Within PBEsol+SOC, a (001) slab of Nb8Fe (space group Fmmm) (6.8-Å-thick slab) is found to have an E_vac − E_F of 4.73 eV.

The point defect Ga_{Ti} in titanium trisulfide (space group P21/m) (1 of 8 replaced) was studied in DFT (LDA) (remark: doubtful), where its total spin moment per cell equals 0.306 μB and its largest atomic spin magnetic moment equals 0.057 μB.